DFT-r2SCAN run on Sr7MgSi4 (P-43m, no. 215) finished: ΔH_f = -0.38 eV atom⁻¹